According to hybrid DFT (HSE06), Ba₂Bi₃ intermetallic in Immm (-2% isotropic strain within the (001) plane) has a near-Fermi-level density of states (DOS, window half-width ≈ 0.2 eV) of 0.330 states/eV per atom, an elastic strain energy of 8.778 meV atom⁻¹ and a mean in-plane normal stress in the tension-positive convention of -1.898 GPa.
At the TPSS level, WMo intermetallic in Fd-3m shows a near-Fermi-level density of states (DOS, window half-width ≈ 0.2 eV) of 0.540 states/eV per atom.